First-principles data

hydroxylated monoclinic HfO2(-111), with 2.3 terminal OH and 2.3 bridging OH per nm², C atom (in C6H14O2Ti; bonded to H, O and 2 C; C-O 1.45 Å, C-C 1.52 Å) of the adsorbed product of the step O-H* + O-Ti(OiPr)3* → (O)2Ti(OiPr)2* + iPrOH (earlier: Ti(OiPr)4 binds at O-H and loses OiPr as iPrOH), coverage 0.76 per nm² by r2SCAN ΔSCF on r2SCAN+rVV10 geometries (remark: its lab check passed, but had no case like this; the product may have lower forms) → C 1s core-level binding energy (CLBE, from the surface's pre-adsorption vacuum level, aligned to one measured peak) 290.85 eV
α-cristobalite SiO2(101) with 4.9 single silanols per nm², C atom (in C2H4Ga; bonded to 2 H, C and Ga; one of 2 alike) of the adsorbed product of the step O-GaEt2* → O-Ga(CH2CH2)* + C2H6 (earlier: GaEt3 binds at O-H and loses Et as C2H6), coverage 0.61 per nm² by HSE06 ΔSCF on r2SCAN+rVV10 geometries (remark: its lab check passed, but had no case like this; the product may have lower forms) → C 1s core-level binding energy (CLBE, from the surface's pre-adsorption vacuum level, aligned to one measured peak) 288.96 eV